r2SCAN+rVV10 gives a loss peak (mostly the O-H stretch of OH bonded to Hf; the higher in wavenumber of 2 such) in the infrared difference spectrum (after less before, reacting groups only, field normal to the surface, 20 cm-1 line width) of the step Hf-O-H* + ZnEt2 → Hf-O-ZnEt* + C2H6 (earlier: HfCl4 binds at O-H and loses Cl as HCl, then H2O replaces the grafted group's Cl with OH, releasing HCl (three times)) on α-cristobalite SiO2(101) with a single-silanol density of 4.9 nm⁻² (1.6 nm² surface cell) (remark: not checked against measurements; the product may have lower forms) an infrared intensity lost (per cell, as that of one line of the same height) of 100 km/mol.